Calculated properties

Q: What does MACE-MPA-0 (machine-learned potential) give for ScAgSSe in Cm, No. 8 (under biaxial strain of -3% in the (010) plane)?
A: The elastic strain energy is 11.96 meV atom⁻¹ and the average in-plane normal stress (+ tensile, − compressive) is -3.144 GPa.

Task: estimate the DFT-r2SCAN result for Li2MgGeTe4 in I-4 (+1% biaxial strain in the (001) plane).
Answer: elastic strain energy 0.464 meV atom⁻¹ and average in-plane normal stress (+ tensile, − compressive) 0.230 GPa

Q: What does DFT-PBEsol give for InAl5N4As2 in R3, No. 146 (under biaxial strain of +2.4% in the (0001) plane)?
A: The elastic strain energy is 13.46 meV atom⁻¹ and the average in-plane normal stress (+ tensile, − compressive) is 5.513 GPa.

Q: What does SG4 give for Ag2CdGeSeTe3 in Cm, No. 8 (+1% strain applied along the [100] axis)?
A: The elastic strain energy is 0.319 meV atom⁻¹ and the uniaxial stress (+ tensile, − compressive) is 0.358 GPa.

Q: What does N12 give for TaNb3As2P2 in Cm, No. 8 (under biaxial strain of -3.6% in the (001) plane)?
A: The elastic strain energy is 47.05 meV atom⁻¹ and the average in-plane normal stress (+ tensile, − compressive) is -13.25 GPa.

Q: What does DFT-PBEsol give for NaSrAlH6 in F-43m (+1.5% shear strain between [001] and [110])?
A: The elastic strain energy is 0.206 meV atom⁻¹ and the shearing stress (τ) is 0.406 GPa.

Task: estimate the r2SCAN+D4+SOC result for HgP2 in Pna21, No. 33 (+1.5% strain applied along the [001] axis).
Answer: elastic strain energy 1.116 meV atom⁻¹ and uniaxial stress (+ tensile, − compressive) 1.074 GPa

Q: What does DFT-PBEsol give for SiGe in Pmma, No. 51 (under biaxial strain of +3% in the (010) plane)?
A: The elastic strain energy is 20.64 meV atom⁻¹ and the average in-plane normal stress (+ tensile, − compressive) is 4.978 GPa.

Task: estimate the DFT-PBEsol result for Hg2Zn4S3Se3 in P3m1, No. 156 (-1% strain applied along the [0001] axis).
Answer: elastic strain energy 0.657 meV atom⁻¹ and uniaxial stress (+ tensile, − compressive) -0.922 GPa

Q: What does DFT-PBEsol give for Y2O2Te in I4/mmm, No. 139 (+1.6% strain applied along the [100] axis)?
A: The elastic strain energy is 2.498 meV atom⁻¹ and the uniaxial stress (+ tensile, − compressive) is 2.747 GPa.

Q: What does MS-B86bl give for CsRb2Ir3S6 in Cm, No. 8 ((001) plane strained biaxially by +2%, remaining dimensions unchanged)?
A: The elastic strain energy is 10.69 meV atom⁻¹ and the average in-plane normal stress (+ tensile, − compressive) is 3.843 GPa.

Task: estimate the PET-OMat-S (machine-learned potential) result for RbPtO6I in P312, No. 149 (under biaxial strain of -0.8% in the (11-20) plane).
Answer: elastic strain energy 0.570 meV atom⁻¹ and average in-plane normal stress (+ tensile, − compressive) -0.695 GPa

Task: estimate the SevenNet-l3i5 (machine-learned potential) result for LaHg3Al in I4mm (-0.5% biaxial strain in the (001) plane).
Answer: elastic strain energy 0.186 meV atom⁻¹ and average in-plane normal stress (+ tensile, − compressive) -0.246 GPa

Task: estimate the DFT-r2SCAN result for CdLa3O in Pm-3m (-1% uniaxial strain along [110]).
Answer: elastic strain energy 0.802 meV atom⁻¹ and uniaxial stress (+ tensile, − compressive) -0.967 GPa

Task: estimate the DFT-r2SCAN result for CsK4CuO2Se in P4/mmm, No. 123 (+1.5% strain applied along the [001] axis).
Answer: elastic strain energy 1.046 meV atom⁻¹ and uniaxial stress (+ tensile, − compressive) 0.749 GPa

Task: estimate the SOGGA result for In4GaP3Sb2 in R3m, No. 160 (under biaxial strain of -0.8% in the (11-20) plane).
Answer: elastic strain energy 1.142 meV atom⁻¹ and average in-plane normal stress (+ tensile, − compressive) -0.836 GPa

Q: What does DFT (LDA) give for TiS3 in Cmcm, No. 63 (under biaxial strain of +1.5% in the (010) plane)?
A: The elastic strain energy is 4.196 meV atom⁻¹ and the average in-plane normal stress (+ tensile, − compressive) is 2.504 GPa.

Q: What does r2SCAN+D3(BJ) give for hexagonal HgO (under biaxial strain of +1.5% in the (11-20) plane)?
A: The elastic strain energy is 1.563 meV atom⁻¹ and the average in-plane normal stress (+ tensile, − compressive) is 1.020 GPa.

Q: What does DFT-r2SCAN give for CdZnS2 in R3m, No. 160 (applied [0001]–[11-20] shear of +4.5%)?
A: The elastic strain energy is 2.647 meV atom⁻¹ and the shearing stress (τ) is 0.843 GPa.

Q: What does DFT-r2SCAN give for Sr3PbSe4 in P4/mmm, No. 123 (under biaxial strain of +0.5% in the (001) plane)?
A: The elastic strain energy is 0.565 meV atom⁻¹ and the average in-plane normal stress (+ tensile, − compressive) is 0.582 GPa.

Task: estimate the SG4 result for Cd2Ge2AsP3 in C2, No. 5 (+1% strain applied along the [100] axis).
Answer: elastic strain energy 0.484 meV atom⁻¹ and uniaxial stress (+ tensile, − compressive) 0.723 GPa

Q: What does DFT-r2SCAN give for 4H-Ge (-1.6% strain applied along the [11-20] axis)?
A: The elastic strain energy is 2.657 meV atom⁻¹ and the uniaxial stress (+ tensile, − compressive) is -2.363 GPa.

Q: What does DFT-r2SCAN give for TeSeO6 in R-3, No. 148 (+1.2% strain applied along the [0001] axis)?
A: The elastic strain energy is 1.216 meV atom⁻¹ and the uniaxial stress (+ tensile, − compressive) is 3.140 GPa.

Q: What does r2SCAN+D4 give for SiC in P42/mnm, No. 136 (-3% strain applied along the [100] axis)?
A: The elastic strain energy is 10.46 meV atom⁻¹ and the uniaxial stress (+ tensile, − compressive) is -10.14 GPa.